First-principles data

| formula | symmetry | system | theory | remark | result |
|---|---|---|---|---|---|
| monoclinic Fe2IrRh6(1 0 0) slab | C2/m, monoclinic | slab thickness = 12.4 Å | HSEsol | - | DOS within ~0.2 eV of EF 0.713 states/eV per atom; degree of spin polarisation around EF -2.84 %; largest atomic spin magnetic moment 3.624 μB |
| Sc3RuPt2 | - | (10-10)-oriented film, roughly 12 Å in thickness, corresponding to a {211} face of the cubic parent | GGA-PBEsol | - | DOS within ~0.2 eV of EF 0.509 states/eV per atom |
| Sr3RhIn3Sn2 | P-62m | (10-10) surface, 6.7 Å film | r²SCAN | - | DOS within ~0.2 eV of EF 1.090 states/eV per atom |
| RuGeSi | P4/nmm | (001) surface, 21.5 Å film | HSE | - | DOS within ~0.2 eV of EF 0.269 states/eV per atom |
| Sc2NiAs | - | (010)-oriented film, thickness: approx. 9 Å, indexing: ordered cell, substitution: Au for outermost Ni | GGA-PBEsol | - | DOS within ~0.2 eV of EF 0.629 states/eV per atom; degree of spin polarisation around EF 10.28 %; largest atomic spin magnetic moment 0.225 μB |
| tetragonal SrZrPt2(1 1 0) slab | P4/mmm, tetragonal | slab thickness = 4.8 Å | r²SCAN | - | DOS within ~0.2 eV of EF 0.636 states/eV per atom |
| rhombohedral SrRhZnIn | R3m, rhombohedral | - | GGA-PBEsol | - | DOS within ~0.2 eV of EF 0.706 states/eV per atom; average Fermi velocity 3.509 10⁵ m/s; G_Hill 20.54 GPa; polycrystalline Young's modulus (Hill) 54.97 GPa; elastic stiffness constant C11 100.5 GPa; elastic stiffness constant C12 58.06 GPa |
| VTaC2 | - | (100)-oriented film, roughly 13 angstroms thick | HSE | - | DOS within ~0.2 eV of EF 0.295 states/eV per atom |
| tetragonal Ca5PdAg4(1 0 1) slab | P4/mmm, tetragonal | slab thickness = 3.5 Å | r2SCAN+D3(BJ) | - | DOS within ~0.2 eV of EF 0.723 states/eV per atom |
| hexagonal Sc2Ni3Si(10-10) slab | P63/mmc, hexagonal | slab thickness = 4.3 Å | r2SCAN+rVV10 | - | DOS within ~0.2 eV of EF 0.526 states/eV per atom |
| rhombohedral Mo2GaC(11-20) slab | R3m, rhombohedral | slab thickness = 7.5 Å | HSE | - | DOS within ~0.2 eV of EF 0.465 states/eV per atom |
| orthorhombic MgZr2N3(0 0 1) slab | Pnma, orthorhombic | slab thickness = 14.3 Å | HSEsol | - | DOS within ~0.2 eV of EF 0.181 states/eV per atom |
| rhombohedral Hf2WTiC4 | R3m, rhombohedral | - | r2SCAN+SOC | - | DOS within ~0.2 eV of EF 0.222 states/eV per atom |
| CeNi2Si2 | I4/mmm | (100) surface, 4.0 Å film | GGA-PBEsol | - | DOS within ~0.2 eV of EF 1.830 states/eV per atom |
| tetragonal Pd2CuAl3 | P4/mmm, tetragonal | - | r²SCAN | - | DOS within ~0.2 eV of EF 0.262 states/eV per atom |
| TiNbSi | P-62m | (10-10) surface, 11.7 Å film | mBEEF | - | DOS within ~0.2 eV of EF 0.737 states/eV per atom |
| rhombohedral Ti3Mo2 | R-3m, rhombohedral | - | HSE12s | - | DOS within ~0.2 eV of EF 0.827 states/eV per atom |
| tetragonal Sc3SnO(1 0 1) slab | P4/mbm, tetragonal | slab thickness = 12.7 Å | HSE | - | DOS within ~0.2 eV of EF 0.541 states/eV per atom |
| orthorhombic YSc2CuAl3Ge2(0 1 0) slab | Amm2, orthorhombic | slab thickness = 11.8 Å | v2-sregTM | - | DOS within ~0.2 eV of EF 0.473 states/eV per atom |
| hexagonal Sc6MnAs2(10-10) slab | P-62m, hexagonal | slab thickness = 6.2 Å | HISS | - | DOS within ~0.2 eV of EF 0.628 states/eV per atom |
| rhombohedral Sc2Hf2Zr(0001) slab | R-3m, rhombohedral | slab thickness = 13.0 Å | GGA-PBEsol | - | DOS within ~0.2 eV of EF 1.779 states/eV per atom |
| rhombohedral Pt2PdIn4(10-11) slab | R-3m, rhombohedral | slab thickness = 10.8 Å | GGA-PBEsol | doubtful: the k-mesh, or the interpolation on it, may be too coarse | DOS within ~0.2 eV of EF 0.427 states/eV per atom |
| Sc4Ir2Si | R-3m | (0001) surface, 14.6 Å film | vdW-DF-cx | - | DOS within ~0.2 eV of EF 0.561 states/eV per atom |
| Mg3Ga | - | (111)-oriented film, roughly 12 angstroms thick | DFT-LDA | doubtful | DOS within ~0.2 eV of EF 0.406 states/eV per atom |
| orthorhombic La3Ni2Ge2(0 1 0) slab | Immm, orthorhombic | slab thickness = 8.6 Å | HISS | - | DOS within ~0.2 eV of EF 0.369 states/eV per atom |
| CaCu9Cd2 | P4/mbm | (100) surface, 12.4 Å film | HISS | - | DOS within ~0.2 eV of EF 0.217 states/eV per atom |
| monoclinic GeSeTe | C2/m, monoclinic | nanosheet, 2 ML | PBEsol+D3(BJ) | - | DOS within ~0.2 eV of EF 0.446 states/eV per atom |
| hexagonal Ag2PdSn(11-20) slab | P-6m2, hexagonal | slab thickness = 4.5 Å | r2SCAN+SOC | doubtful | DOS within ~0.2 eV of EF 0.511 states/eV per atom |
| MgTiTa | P4/nmm | (110) surface, 6.9 Å film | r²SCAN | - | DOS within ~0.2 eV of EF 1.158 states/eV per atom |
| trigonal RhPd2In6(11-20) slab | P-3m1, trigonal | slab thickness = 6.7 Å | r²SCAN | doubtful | DOS within ~0.2 eV of EF 0.492 states/eV per atom |
| hexagonal Hf3PtAl3Ge2(10-10) slab | P-62m, hexagonal | slab thickness = 11.7 Å | HSE | - | DOS within ~0.2 eV of EF 0.399 states/eV per atom |
| monoclinic Co2Pt4Ni3(1 0 0) slab | C2/m, monoclinic | slab thickness = 12.2 Å | HSE | - | DOS within ~0.2 eV of EF 0.295 states/eV per atom; degree of spin polarisation around EF -14.88 %; largest atomic spin magnetic moment 2.495 μB |